According to r2SCAN meta-GGA, a neutral yttrium vacancy (VY) (next to 3 P and 3 Te) in Y8ZnP3Te4 in R-3m (32-atom simulation cell) has a D(E) averaged from about 0.4 eV below to about 0.4 eV above EF of 0.411 states/eV per atom. According to r2SCAN+D3(BJ), a neutral sulfur vacancy (VS) (site 2 of 3) in ordered In0.125Ga0.875Se0.625S0.375 in P3m1 (48-atom simulation cell) has a mean radial shift ⟨Δr⟩ of the defect's first neighbours (negative if inward) of -0.323 Å and a maximum atomic displacement in the host lattice of 0.324 Å.